DFT results

Compound & Symmetry & Case & Theory & Result \\
\hline
ScTaS2 & P-3m1 & +4.5% biaxial strain in the (11-20) plane & SevenNet-l3i5 (machine-learned potential) & E_strain 47.49 meV/atom; average in-plane stress (tensile positive) 9.502 GPa \\
c-BN & - & - & TASK & electron effective mass m* 0.36 mₑ \\